DFT results

DFT-r2SCAN gives LaMg<sub>4</sub>Pd (101) (space group Pmma, no. 51) (terminated by a half-occupied layer of Mg, with La beneath) an azimuthally averaged tensile surface stress of 0.6 N/m.